First-principles data

r2SCAN+rVV10//rev-vdW-DF2 run on reaction Ru(C6H6)(chd)* → Ru(cyclo[CCHCHCHCHCH])(chd)* + H* on Ru(0001) precovered with 3.8 CO per nm², 1.59 nm² cell, chd: 1,3-cyclohexadiene (remark: the same calculation in rev-vdW-DF2 missed its lab check on clean surfaces' barriers) finished: E_TS − E_IS, with the adsorbed reactant as initial state = 1.02 eV, activation energy of the reverse reaction from the separately adsorbed products = 3.40 eV
r2SCAN+rVV10//rev-vdW-DF2 run on CCHCHCH(C)O(ads) → CHCHC(ads) + CCHO(ads) on Ir(211) (remark: the same calculation in rev-vdW-DF2 missed its lab check) finished: E_TS − E_IS, with the adsorbed reactant as initial state = 0.74 eV
r2SCAN+rVV10//rev-vdW-DF2 run on cyclo[CCCH₂CHCHCCHCH]_ads → cyclo[CCCHCHCCHCHCH]_ads + H_ads at the rhodium (111) surface (remark: the same calculation in rev-vdW-DF2 missed its lab check; the slab's lower magnetic state isn't used) finished: E_TS − E_IS, with the adsorbed reactant as initial state = 0.64 eV
rev-vdW-DF2 run on *CH₃O → *CH₃ + *O over Mo(111) (remark: this method missed its lab check) finished: E_TS − E_IS, with the adsorbed reactant as initial state = 1.23 eV
rev-vdW-DF2 run on loss of one I atom from adsorbed Al(CH₃)ClI to the surface, forming Al(CH₃)Cl* and I*, on Al-terminated Al₃Ta(110) (remark: this method missed its lab check) finished: E_TS − E_IS, with the adsorbed reactant as initial state = 0.35 eV, transition-state energy relative to the gas-phase reactant = -1.76 eV
RPBE//rev-vdW-DF2 run on *WOCl₂ → *WOCl + *Cl over W(110) finished: E_TS − E_IS, with the adsorbed reactant as initial state = 0.24 eV
optB88-vdW//rev-vdW-DF2 run on surface reaction Al(N(CH₃)₂)2(acac)(ads) → Al(N(CH₃)₂)(acac)(ads) + N(CH₃)₂(ads) on Al/Ir-terminated IrAl(110), acac: acetylacetonate (remark: the same calculation in rev-vdW-DF2 missed its lab check) finished: E_TS − E_IS, with the adsorbed reactant as initial state = 0.77 eV, transition-state energy relative to the gas-phase reactant = -1.87 eV
RPBE//rev-vdW-DF2 run on the reaction Ti(CH3CH(CH3)O)4(NH)* → Ti(CH3CH(CH3)O)4* + NH* on N/Ti-terminated TiN(100) (remark: the barrier may be too low, as DFT didn't follow the whole path) finished: E_TS − E_IS, with the adsorbed reactant as initial state = 1.66 eV
rev-vdW-DF2 run on SiH₂I₂_ads → SiH₂I_ads + I_ads on silicon-terminated TiSi₂(111) with the C54 structure (remark: this method missed its lab check; a pose with a barely broken bond is lower; it probably has a faster way to split) finished: E_TS − E_IS, with the adsorbed reactant as initial state = 0.36 eV
RPBE//rev-vdW-DF2 run on loss of one I atom from adsorbed SiF₂I₂ to the surface, forming SiF₂I* and I*, on Si-terminated CoSi₂(111) (remark: the reactant is unbound in this method, so this means little) finished: E_TS − E_IS, with the adsorbed reactant as initial state = 0.67 eV
optB88-vdW//rev-vdW-DF2 run on AlBrCl(ads) → AlBr(ads) + Cl(ads) on Al₃Sc(111) with mixed Al/Sc termination (remark: the same calculation in rev-vdW-DF2 missed its lab check) finished: E_TS − E_IS, with the adsorbed reactant as initial state = 0.20 eV
r2SCAN+rVV10//rev-vdW-DF2 run on reaction Al(CH3CH(CH2)CH3)2(dmap)* → Al(CH3CH(CH2)CH3)2* + dmap* on Al/Ni-terminated NiAl(110), dmap: 1-dimethylamino-2-propoxide (remark: the same calculation in rev-vdW-DF2 missed its lab check; only an estimate, as no saddle converged) finished: E_TS − E_IS, with the adsorbed reactant as initial state = 0.84 eV, transition-state energy relative to the gas-phase reactant = -1.12 eV
optB88-vdW//rev-vdW-DF2 run on reaction AlH2(Me-amd)* → AlH(Me-amd)* + H* on Al-terminated RuAl(100), Me-amd: N,N'-dimethylacetamidinate (remark: the same calculation in rev-vdW-DF2 missed its lab check) finished: E_TS − E_IS, with the adsorbed reactant as initial state = 1.12 eV, transition-state energy relative to the gas-phase reactant = -1.37 eV
rev-vdW-DF2 run on Co(CH₂CHCH₂)(CO)* fragmentation step giving Co(CH₂CHCH₂)* + CO* on a CoSi(100) slab with an Co/Si mixed termination (remark: this method missed its lab check) finished: E_TS − E_IS, with the adsorbed reactant as initial state = 0.35 eV
rev-vdW-DF2 run on Al(N(CH₃)₂)Cl* → Al(N(CH₃)₂)* + Cl* on the Al/Co-terminated CoAl(110) surface (remark: this method missed its lab check) finished: E_TS − E_IS, with the adsorbed reactant as initial state = 0.48 eV
r2SCAN+rVV10//rev-vdW-DF2 run on the reaction Ta(N(CH3)2)3(NH3)* → Ta(HN(CH3)2)(N(CH3)2)2(NH2)* on N-terminated ε-TaN(10-11) (remark: the same calculation in rev-vdW-DF2 missed its lab check) finished: E_TS − E_IS, with the adsorbed reactant as initial state = 0.85 eV